Calculated properties

Compound	Case	Theory	Remark	Result
amorphous Ga2O3	metal with a share of the trapped electrons at an O vacancy (charge 0)	HSE06 ΔSCF on r²SCAN geometries	not checked against measurements; a learned potential made the glass; some sites include a lasting rearrangement of the glass	core-level Ga 2p binding-energy shift (relative to its element's mean in the defect-free film, mean over 62 sites where that is Ga) -0.38 eV; core-level Ga 2p binding-energy shift (relative to its element's mean in the defect-free film, lowest of 62 sites where that is Ga) -1.01 eV; core-level Ga 2p binding-energy shift (relative to its element's mean in the defect-free film, highest of 62 sites where that is Ga) 0.23 eV; scatter (1σ) of the core-level Ga 2p binding-energy shift (over 62 sites where that is Ga) 0.32 eV; core-level Ga 2p binding-energy shift (relative to its element's mean in the defect-free film, mean over the 41 sites where it's bonded to 3 O) -0.34 eV; core-level Ga 2p binding-energy shift (relative to its element's mean in the defect-free film, mean over the 19 sites where it's bonded to 4 O) -0.46 eV
amorphous ternary oxide containing indium and gallium in a mole ratio of 1 to 2	Ga atom (neighbours O at 1.89, 1.92, 1.97 and 2.13 Å; H at 1.68 Å; nearest metal Ga at 3.02 Å; 1.68 Å from the defect) at an O vacancy with one H 3.6 Å away (charge -1; as H on metal; the missing O was bonded to 1 In and 2 Ga; the metals nearest to the vacant site are In at 1.5 Å, Ga at 1.7 Å, In at 2.5 Å, Ga at 3.0 Å and Ga at 3.3 Å)	LAK ΔSCF on r²SCAN geometries	not checked against measurements; a learned potential made the glass; metals trap two of the electrons, and in HSE06 such forms are almost never as stable as charge +1; without the cell's charged background, about 0.2 eV higher per unit of positive charge	core-level Ga 2p binding-energy shift (relative to its element's mean in the defect-free film) 0.08 eV
amorphous ternary oxide containing indium and gallium in a mole ratio of 1 to 5	Ga atom (with a share of the trapped electrons; neighbours O at 1.86, 1.90 and 1.98 Å; nearest metal Ga at 2.48 Å; 3.52 Å from the defect) at interstitial H (charge -1; as a hydroxyl; nearest metals Ga at 2.4 Å, Ga at 2.5 Å, In at 2.6 Å, Ga at 3.0 Å and Ga at 3.1 Å)	HSE06 ΔSCF on r²SCAN geometries	not checked against measurements; a learned potential made the glass; metals trap two of the electrons, and in HSE06 such forms are almost never as stable as charge +1; without the cell's charged background, about 0.2 eV higher per unit of positive charge	core-level Ga 2p binding-energy shift (relative to its element's mean in the defect-free film) -0.48 eV